{"formula": "gas-phase dissociative electron attachment e⁻ + SnEtCl3 → SnCl3 + C2H5⁻", "xc": "B2GP-PLYP-D3(BJ)//ωB97X-D3(BJ)", "remark": "not checked against measurements", "0 K thermochemical limit for the reaction [eV]": 3.10}
{"formula": "cubic magnesia", "sg": "Fm3̄m", "case": "substitutional B on the Mg site (BMg), charge state 0, 1 unpaired spin, B displaced from the lattice site", "xc": "PBEsol (partly with r2SCAN force constants) + T-matrix and Boltzmann transport", "remark": "the same calculation in r2SCAN missed its lab check; leaves out scattering by the defect's spin or reorientation", "defect concentration for a 10% reduction in lattice thermal conductivity at room temperature [cm⁻³]": 2.5e+19, "defect concentration for a 50% reduction in lattice thermal conductivity at room temperature [cm⁻³]": 4.1e+20}
{"formula": "Al(111) with 3.6 Cl per nm² on its terrace", "case": "etch step *AlCl2 + *Cl → AlCl3(g) (the Al is an adatom, and takes Cl from the terrace), 1.10 nm² cell", "xc": "r2SCAN+rVV10", "remark": "not checked against measurements", "ΔE‡ [eV]": 0.11, "highest overall barrier between any state and a later state, with the desorption step counted [eV]": 1.25}
{"formula": "a (110) superlattice of rutile TiO2 and SiO2", "case": "1 and 3 cation planes in turn, stress-free, space group Pmm2", "xc": "GGA-PBEsol", "remark": "not checked against measurements; its symmetry isn't settled", "lowest zone-center optical phonon frequency of the 48-atom cell without LO-TO splitting [1/cm]": 12, "highest zone-centre optical phonon frequency in the 48-atom cell without LO-TO splitting [1/cm]": 972}
{"formula": "gas-phase dissociative electron attachment e⁻ + BH2(OiPr) → BH2⁻ + OiPr", "xc": "CCSD(T)//ωB97X-D3(BJ)", "remark": "not checked against measurements; a ground state's spin is unsure", "0 K thermochemical limit for the reaction [eV]": 5.85}
{"formula": "gas-phase ion-pair formation e⁻ + ZnH(NMe2) → Zn(NMe2)⁺ + H⁻ + e⁻", "xc": "B2GP-PLYP-D3(BJ)//ωB97X-D3(BJ)", "remark": "not checked against measurements", "0 K thermochemical limit for the reaction [eV]": 10.14}
{"formula": "In-doped polar orthorhombic ZrO₂ (Pca2₁) with In on 6.25% of cation sites and charge-compensating vacancies on 1.56% of O sites", "case": "(111) film, 0% biaxial strain, one Zr₃₀In₂O₆₃ SQS", "xc": "r2SCAN+rVV10", "average effective coordination number of In": 6.2, "d_mean(In), bond length [angstrom]": 2.186, "average effective coordination number of Zr": 6.7, "d_mean(Zr), bond length [angstrom]": 2.144, "average effective coordination number of O": 3.4, "d_mean(O), bond length [angstrom]": 2.145}
{"formula": "bilayer PtSe₂ (antiparallel, midway between AbC AcB and AbC BaC)", "case": "vertical pressure Pz = 8 GPa, site labels in bottom-up order, uppercase anions", "xc": "HSE06-D3(BJ) on r2SCAN+rVV10 geometries", "remark": "not checked against measurements; sensitive to the layer spacing, which this method didn't relax", "energy (enthalpy) measured from the AbC AcB registry [meV per unit cell]": 112.31}
{"formula": "a-InGaZnO₄ (low density, 5.24 g/cc)", "case": "O atom (bonded to 1 In, 1 Ga and 1 Zn at 1.83 to 2.07 Å), undefected host, quenched structure no. 5", "xc": "r²SCAN", "remark": "such values missed their lab check; a learned potential made the glass", "NQCC C_Q for ¹⁷O [MHz]": 5.01, "EFG asymmetry parameter η": 0.32}
{"formula": "amorphous Si₃N₄ surface with 4.3 NH₂ nm⁻² and 4.3 NH nm⁻²", "case": "bis(tert-butylimido)bis(dimethylamido)molybdenum adsorbed on a full inhibitor layer of acetic acid (bound by AcOH + NH2* → C2H3O2* + NH3; 4.3 per nm²), less one molecule per cell,, 1.16 nm² supercell", "xc": "transition-state theory on r2SCAN+rVV10", "remark": "not checked against measurements; one patch of a glass that a learned potential made; the slab has a lower form; with estimated vibrations", "molecular desorption activation energy from the local Arrhenius slope at 250 °C [eV]": 0.88, "log10 of the pre-exponential for desorption of the adsorbed molecule without reaction, in s⁻¹, at 250 °C": 19.7, "log10 of the molecular desorption rate constant in s⁻¹ at 150 °C": 9.3, "log10 of the molecular desorption rate constant in s⁻¹ at 250 °C": 11.3, "log10 of the molecular desorption rate constant in s⁻¹ at 350 °C": 12.6}
{"formula": "CO₂ adsorbed on hydroxylated wurtzite ZnO(101̄0), with 3.0 terminal OH, 3.0 bridging OH and 3.0 H₂O per nm²", "case": "coverage 0.75 per nm², reacted: CHO3 (with OH from the surface, on Zn)", "xc": "HSE06-D3//r2SCAN+rVV10", "remark": "not checked against measurements; other products may be lower", "reaction energy for chemisorption from the gas, with reaction at the surface (negative = exothermic) [eV]": -0.67}
{"formula": "SiOCH model surface of methylated a-SiO₂ (2.8 Si-CH₃/nm², 1.4 OH/nm²)", "case": "(benzene)(1,3-cyclohexadiene)ruthenium adsorbed on a full inhibitor layer of bis(dimethylamino)dimethylsilane (bound by SiMe2(NMe2)2 + H* → SiC4H12N* + C2H7N; 0.7 per nm²), 1.45 nm² supercell", "xc": "ωB97M-V//r2SCAN+rVV10", "remark": "not checked against measurements; one patch of a glass that a learned potential made; the slab may have a lower form", "molecular adsorption energy (negative if bound) [eV]": -0.77}
{"formula": "the reaction cyclo[C(CH2CH3)(SiH3)CHCHCHCH]* → (EtCp)* + SiH3* on Si-terminated NiSi2(111)", "xc": "harmonic transition-state theory on optB88-vdW//rev-vdW-DF2", "remark": "the same calculation in rev-vdW-DF2 missed its lab check on barriers", "base-10 logarithm of the forward reaction rate constant in s⁻¹ at 200 °C": 4.6, "base-10 logarithm of the forward reaction rate constant in s⁻¹ at 300 °C": 6.2, "base-10 logarithm of the forward reaction rate constant in s⁻¹ at 400 °C": 7.3, "log10 of the backward rate constant in site⁻¹ s⁻¹ at 300 °C and unit coverages": -3.2, "log10 of the reaction probability per incident gas molecule at 300 °C": -4.3}
{"formula": "Si0.5Ge0.5(100)-(2×1), with one H on each dimer atom", "case": "reaction Si2H6 → SiH2(SiH3)* + H* (opening one of the surface's Si-Ge bonds), 1.22 nm² cell", "xc": "HSE06-D3(BJ)//r2SCAN+rVV10", "remark": "r2SCAN+rVV10 missed its lab check on barriers; one random arrangement of the alloy", "ETS − EIS, with the adsorbed state as initial state (IS) [eV]": 2.08, "transition-state level, with the zero of energy at the separated reactants [eV]": 1.53}
{"formula": "C", "sg": "Fd-3m", "case": "Nb on C's site, in its lowest form at each charge", "xc": "r²SCAN", "min eig(Pij), elastic dipole tensor, q = +1, EF − E_VBM = 0 (positive for expansion) [eV]": 19.4, "intermediate principal component of the defect elastic dipole in charge state +1, Fermi energy at the valence-band maximum, positive for a defect that expands the host [eV]": 53.3, "highest principal component of the elastic dipole tensor, P_max (charge state +1, Fermi level at the valence band maximum, positive for expansion of the host) [eV]": 53.3}
{"formula": "gas-phase dissociation HfCl2(NEtMe)⁻ → HfCl(NEtMe) + Cl⁻", "xc": "ωB97M-V//ωB97X-D3(BJ)", "remark": "not checked against measurements; the spin-orbit correction may lower a closed shell slightly too much", "0 K dissociation energy [eV]": 2.39}
{"formula": "Ge-substituted Pca2₁ ZrO₂, 6.25% of cation sites", "case": "ε = +1% (biaxial), (001) film, Zr₃₀Ge₂O₆₄ SQS supercell, uniform P reversal, spacer and polar layers trading places", "xc": "r2SCAN+rVV10", "average anion displacement relative to the cations [angstrom]": 0.436, "path-averaged dynamical charge of the anion [e]": -1.90}
{"formula": "orthorhombic Pca2₁ HfO₂", "case": "(001) film, biaxial strain ε = +2%, uniform switching, spacer layer becoming polar and polar layer becoming spacer", "xc": "RPA@r2SCAN on r2SCAN+rVV10 geometries", "remark": "not checked against measurements; the path passes a structure below both polar states", "energy barrier for polarization reversal [meV per formula unit]": 35.5}
{"formula": "adsorbed Ta(CH₃O)₃ on Al-terminated Al₃Ta(110)", "xc": "rev-vdW-DF2", "shortest Ta_ads–Ta_surf distance [angstrom]": 2.59, "shortest Ta–Al bond length between adsorbate and surface [angstrom]": 2.78, "shortest O–Al bond length between adsorbate and surface [angstrom]": 1.92, "length of the longest Ta-O bond within the adsorbed species [angstrom]": 2.14, "length of the longest C-O bond within the adsorbed species [angstrom]": 1.44}
{"formula": "reaction [AlH(CH3)2]3(g) + RuO4(g) → RuAl(s) + 2 Al(CH3)3(g) + 5/4 O2(g) + 3/2 H2O(g)", "xc": "r2SCAN+rVV10//rev-vdW-DF2", "remark": "this method missed its lab check, putting depositions too far uphill", "ΔEel for the reaction [eV]": -0.98, "reaction Gibbs energy at 200 °C with all gaseous species at partial pressures of 1 bar [eV]": -2.88, "reaction Gibbs energy at 300 °C with all gaseous species at partial pressures of 1 bar [eV]": -3.30, "reaction Gibbs energy at 400 °C with all gaseous species at partial pressures of 1 bar [eV]": -3.71}
{"formula": "the gas-phase reaction NbO(NMe2)3 → Nb(O)H(NMe2)2 + MeN=CH2", "xc": "ωB97M(2)//PBE0-D3(BJ)", "remark": "not checked against measurements", "one-step enthalpic barrier at 298 K [kJ/mol]": 191.4}
{"formula": "an In dangling bond (backed by two P and one O) near the interface of HfO2 on In-terminated InP(001)", "case": "0.9 Å into the InP from interface 2, the lower cation-terminated (001) face of InP against HfO2, total charge +1, reaction: In-H + H in a bond of the channel → bare In + H2", "xc": "HSE", "remark": "one path at one site in one model; the bonds that change differ from those named; the products have a lower arrangement; not checked against measurements", "reverse reaction barrier [eV]": 1.25}
{"formula": "a-In-Zn-O (cation ratio In:Zn = 1:3)", "case": "O atom (bonded to 3 In and 1 Zn at 2.12 to 2.19 Å), undefected host, quenched structure no. 4", "xc": "LAK on r2SCAN geometries", "remark": "such values missed their lab check; a learned potential made the glass", "NQCC C_Q for ¹⁷O [MHz]": 3.76}
{"formula": "wurtzite Al₀.₇₅Sc₀.₂₅N alloyed with Ca and Si at 4.17% and 4.17% of the cation sites, respectively", "case": "fully relaxed, single Al₃₂Sc₁₂Si₂Ca₂N₄₈ SQS", "xc": "GGA-PBEsol", "static dielectric constant perpendicular to c at fixed strain": 9.91, "ε33^S (static)": 13.26}
{"formula": "gas-phase reaction SiMe3(hfac) → SiMe3 + hfac", "case": "hfac: hexafluoroacetylacetonato", "xc": "a collision-limit estimate on CCSD(T)//PBE0-D3(BJ)", "remark": "not checked against measurements", "upper bound on log10(k∞/s⁻¹) at 200 °C": -29.3, "upper bound on log10(k∞/s⁻¹) at 300 °C": -20.6, "upper bound on log10(k∞/s⁻¹) at 400 °C": -14.5}
{"formula": "amorphous mixed oxide of indium, gallium and zinc in the atomic proportions 2:3:1", "case": "In atom (bonded to 5 O; 2.83 Å from the defect) at an O vacancy holding two H (charge +2; as one H on metal and a hydroxyl; the missing O was bonded to 2 In, 1 Ga and 1 Zn; nearest metals Ga at 1.8 Å, In at 2.2 Å, Zn at 2.5 Å, In at 2.5 Å and In at 3.6 Å)", "xc": "LAK on r2SCAN geometries", "remark": "such values missed their lab check, which had only other elements; a learned potential made the glass", "¹¹⁵In quadrupolar coupling constant C_Q [MHz]": 284}
{"formula": "gas-phase dissociative ionization e⁻ + Ga(C5Me5)Me2 → Ga(C5Me5)Me + CH3⁺ + 2 e⁻", "xc": "ωB97M-V//ωB97X-D3(BJ)", "remark": "not checked against measurements", "0 K thermochemical limit for the reaction [eV]": 12.76}
{"formula": "wurtzite gallium(III) nitride", "case": "diffusion of the Sc_Ga-V_Ga complex, path: the lowest for long-range travel within one plane, charge -3", "xc": "HSE", "remark": "a rival form or path lies close; not checked against measurements", "lowest principal value of the migration dipole tensor, P_saddle − ⟨P_ground⟩ with the ground state averaged over its orientations (positive when it dilates the lattice) [eV]": -12.9, "intermediate principal value of the saddle-point elastic dipole tensor relative to the orientation-averaged ground state (positive = expansive) [eV]": -0.2, "maximum eigenvalue of the elastic dipole difference P_saddle − ⟨Pgs⟩, with ⟨ ⟩ the average over orientations (positive = expansive) [eV]": 4.8}
{"formula": "α-aluminum oxide", "case": "substitutional Ru on the Al site (RuAl), charge -1, atom: O with 3 Al at 1.80 to 1.92 Å and 1 Ru at 2.07 Å, 2.1 Å from the defect", "xc": "r2SCAN ΔSCF", "remark": "such values missed their lab check", "O 1s core-level shift (CLS) referenced to the ideal bulk crystal [eV]": -0.96, "initial-state O 1s binding-energy shift with respect to the pristine crystal [eV]": -0.75, "final-state contribution to the O 1s core-level shift relative to the perfect crystal [eV]": -0.21}
{"formula": "the reaction Al(N(CH3)2)2(Cp)* → Al(N(CH3)2)2* + (Cp)* on Al/Co-terminated CoAl(110)", "xc": "RPBE//rev-vdW-DF2", "remark": "the program warned about an electronic state", "activation energy from the adsorbed reactant [eV]": 0.13}
{"formula": "reaction of the SiO₂ model cluster Si(OSiH₃)(OH)₂-OSiH₃ with OH⁻ and N(CH₃)₄⁺ in water that breaks the Si–O bond", "case": "microsolvated by 3 additional H2O, c(preassociated etchant) = 1 mol/L, associative path", "xc": "LC-ωPBE-D3(BJ)/SMD//B3LYP-D4", "remark": "this method missed its lab check; the change with temperature is unreliable", "log10 k (Eyring, per bond, k in s⁻¹, 80 °C, 1 M preassociated etchant)": 3.3}
{"formula": "reaction Ir(EtCp)* + H* → Ir* + EtCpH* on Ir(211)", "case": "EtCpH: 1-ethylcyclopentadiene", "xc": "harmonic transition-state theory on RPBE//rev-vdW-DF2", "remark": "the saddle is only one stage's, and another may be higher; DFT didn't follow the whole path", "log10 of the forward rate constant in s⁻¹ at 200 °C, per site at unit coverages": -0.8, "log10 of the forward rate constant in s⁻¹ at 300 °C, per site at unit coverages": 1.8, "log10 of the forward rate constant in s⁻¹ at 400 °C, per site at unit coverages": 3.6, "log10 of the backward rate constant in site⁻¹ s⁻¹ at 300 °C and unit coverages": 5.1}